Crystal; Symmetry; System; Theory; Calculated largest energy gap near the Fermi level [eV]; Calculated energy separation between the highest filled and lowest empty states [eV]
BGa4In2P7; Cm, monoclinic; neutral gallium on the indium site (GaIn) (site 1 of 2), 28 atoms per supercell; HSE06; 1.560; 1.560